Compound & Theory & Transition-state entropy at 298 K and 1 bar (relative to the separated reactants, singlet path, step 1 of 2) [J/(mol K)] & Zero-point contribution to the transition-state enthalpy (relative to the separated reactants, singlet path, step 1 of 2) [kJ/mol] \\
\hline
gas-phase protolysis ScCp3 + N2H4 → Sc(NH2NH)Cp2 + CpH & ωB97X-D3(BJ) & -161.5 & 0.1 \\